First-principles data

Task: estimate the PBE result for the (001) surface of orthorhombic Ba2MgAl4Si (barium magnesium aluminum silicide) (Pmmn).
Answer: work function Φ 1.87 eV

Task: estimate the VASP (PBEsol with hybrid band edges) result for a crystal of silicon grown at 850 °C with gallium impurities at a density of 10^20.04 cm⁻³ (remark: in holes, at the solubility limit).
Answer: log10 of the maximum achievable doping in cm⁻³ 19.35

Q: What does HSE06, with the vacuum from r2SCAN+rVV10 give for the (0001) surface of rhombohedral Na2TeBr6 (R-3) (against: CdTe)?
A: The HSE06-calculated ionization energy (IE) is 7.45 eV and the electron affinity (EA) from the HSE06 hybrid functional is 4.29 eV.

Q: What does embedded-cluster CASCI(3,5) on r2SCAN orbitals give for Mn⁴⁺-activated K2SiF6 under a pressure of 7 GPa?
A: The ⁴A_2 → ⁴T_2 absorption energy is 2.585 eV, the Stokes shift (4T2) is 0.368 eV and the hν_em is 1.792 eV.

Q: What does r2SCAN give for orthorhombic La-Au compound LaAu (Cmcm)?
A: The net magnetic moment μ is 0.00 μ_B/atom.

Q: What does r2SCAN+rVV10 give for orthorhombic BeZnPoTe (Pmn2_1)?
A: The atomic volume is 26.4 Å³ per atom.

Task: estimate the VASP (PBEsol with hybrid band edges) result for Mg-doped InP (10^18 cm⁻³) grown at 1000 °C with an anion share of 0.25.
Answer: log₁₀ of the hole density in cm⁻³ 17.85, acceptor depth 0.0331 eV, log10 concentration at the solubility limit (at./cm³) 20.10 and supersaturation in energy terms -0.477 eV

Q: What does r2SCAN give for Si51Se (R3)?
A: The net magnetic moment μ is 0.00 μ_B/atom.

Task: estimate the band alignment (HSE06, as a correction to r2SCAN) result for the (110) surface of monoclinic Sr2LuTaO6 (strontium lutetium tantalum oxide) (C2/m) (against: SiC).
Answer: electron barrier height Φe from cubic SiC calculated with HSE06 3.87 eV, HSE06 valence band offset (hole barrier) from cubic SiC -0.69 eV and lowest charge-carrier barrier from cubic-phase SiC with the HSE06 hybrid functional -0.69 eV

Task: estimate the DFT code (r2SCAN) result for Si with 45% Ge, doped with 10^19.5 cm⁻³ Ga, grown at 600 °C (remark: an upper limit).
Answer: log10 of the number of compensating elementary charges per cm³ 12

Q: What does HSE06+D3 give for rhombohedral ordered Tl3SbTe0.75S2.25 (R3)?
A: The net magnetic moment μ is 0.00 μ_B/atom.

Task: estimate the PBE result for hexagonal Cs-Pt compound CsPt (P6_3/mmc).
Answer: D_calc 7.16 g/cm^3, energy relative to competing phases -3 meV per atom, atomisation energy per atom 3.16 eV per atom and N(EF) 0.54 per eV per atom

Task: estimate the r2SCAN result for HfVCrGa4 (I-4m2).
Answer: E_f -0.32 eV per atom

Task: estimate the PBE0 result for SnWO4 (P213).
Answer: E_f -1.85 eV per atom
When SnWO4 (phase not stated) is measured, the formation enthalpy is -1163 kJ/mol (298 K).

Task: estimate the a learned potential, on a structure that the potential relaxed and DFT didn't result for LiOsAl (P4/nmm).
Answer: equilibrium volume V0 from ML force field relaxation only (no DFT relaxation) 14.64 Å³ per atom, MLIP formation energy (MLIP-relaxed structure, no DFT relaxation) -0.173 eV per atom and MLP-predicted formation energy with respect to competing phases for a structure relaxed by the MLP only, without DFT 118 meV per atom

Q: What does r2SCAN give for rhombohedral BePtF6 (beryllium platinum fluoride) (R-3)?
A: The E_f is -2.16 eV per atom.

Task: estimate the a learned potential, on slabs that it relaxed and DFT didn't result for cubic Ba-Sr-Pt-Hg compound BaSrPtHg (F-43m).
Answer: area-weighted surface energy of the Wulff shape (MLIP-relaxed slabs, no DFT relaxation) 0.61 J/m2, fractional contribution of the dominant facet family to the Wulff surface area, using MLFF-relaxed rather than DFT-relaxed slabs 67 %, equilibrium crystal shape (ECS) flatness (slabs relaxed by ML potential, not DFT) 1, equilibrium morphology elongation (slabs optimised with an ML potential, not with DFT) 1 and sphericity of the equilibrium crystal shape from slabs relaxed with a machine-learning potential rather than DFT 0.97

Task: estimate the r2SCAN+rVV10 result for the (010) surface of monoclinic BeNiF6 (beryllium nickel fluoride) (P2_1/c).
Answer: semilocal EA 8.98 eV and IE (semilocal DFT) 10.40 eV

Q: What does TASK give for rhombohedral ZnSc2Ga2O7 (zinc scandium gallium oxide) (R3m)?
A: The theoretical energy difference ΔEg between the smallest direct and fundamental band gaps in TASK is 0.00 eV.

Task: estimate the DFT code (PBEsol) result for MgO: MgO with 1 C, 2 O, 1 Ti and 1 H added, and 1 Mg removed, in charge state +1, structure 8f6919.
Answer: energy referenced to the starting point -10.89 eV

Q: What does r2SCAN give for rhombohedral Ta2In2C (tantalum indium carbide) (R-3m)?
A: The E_f is -0.31 eV per atom.

Q: What does effective-mass theory with HSE06 parameters and dopant level, in ionisation statistics give for −0.2%-strained Si containing 5×10¹⁶ Bi atoms/cm³?
A: The carrier freezeout temperature (Tfo) is 132 K.

Task: estimate the HSE06, with the vacuum from r2SCAN+rVV10 result for the (100) surface of tetragonal ordered Ga0.5Al0.5P (P-4m2).
Answer: HSE06-calculated ionization energy (IE) 5.98 eV and electron affinity (EA) from the HSE06 hybrid functional 3.68 eV

Q: What does r2SCAN give for tetragonal BaOs2P2 (barium osmium phosphide) (I4/mmm)?
A: The D_calc is 9.55 g/cm^3, the energy relative to competing phases is -131 meV per atom, the atomisation energy per atom is 5.82 eV per atom and the N(EF) is 0.34 per eV per atom.

Q: What does r2SCAN+rVV10 give for LaThRu2 (Pm-3m)?
A: The atomic volume is 22.2 Å³ per atom.

Task: estimate the r2SCAN result for rhombohedral plutonium monosulphide (PuS) (R-3m).
Answer: E_f -2.18 eV per atom
Experiment gives PuS (Fm-3m) a formation enthalpy of -105 kcal/mol (298 K).

Q: What does our DFT code (PBE) give for the Os(0001) surface under +1.5% strain at 25 °C and 100 Pa?
A: The min. ΔEex with the 2nd layer is 0.00 eV and the ΔE‡(OH + H) is 0.83 eV.

Q: What does r2SCAN+U ΔSCF, scaled to measurement give for KBa2Br5 (P21/c)?
A: The estimated position of the lowest-energy 4f–5d absorption of divalent europium is 3.09 eV.

Task: estimate the r2SCAN+rVV10 result for rhombohedral SrSn3S4 (strontium tin sulfide) (R3).
Answer: atomic volume 26.4 Å³ per atom

Q: What does PBE give for tetragonal BaW2P2 (barium tungsten phosphide) (I4/mmm) (no spin)?
A: The D_calc is 8.95 g/cm^3, the atomisation energy per atom is 5.64 eV per atom and the N(EF) is 0.52 per eV per atom.

Q: What does r2SCAN give for tetragonal Zr-Ga compound Zr3Ga2 (P4/mbm)?
A: The shear modulus G is 72 GPa and the Young's modulus of elasticity is 178 GPa.

Task: estimate the r2SCAN result for trigonal ordered Cd0.5Zn0.5Se0.5S0.5 (P3m1).
Answer: r2SCAN high-frequency relative permittivity 5.86